(110)-oriented Si slab with one Si-H bond per top atom, to which 0.8 HF per nm² is then added, recoil ejection of SiHF from the surface, SiHF group with 2 Si–Si bonds to the solid and its Si at 1.45 Å below the outermost atom, launched as a whole with 6.557 eV along the outward normal, 1.25 nm² surface cell, T = 0 K, single trajectory by r²SCAN molecular dynamics => restoring force on SiHF at 10.3 fs 2.70 eV/Å, restoring force on SiHF at 22.3 fs 3.58 eV/Å, restoring force on SiHF at 35.8 fs 3.37 eV/Å, restoring force on SiHF at 55.3 fs 1.93 eV/Å, restoring force on SiHF at 86.8 fs 0.59 eV/Å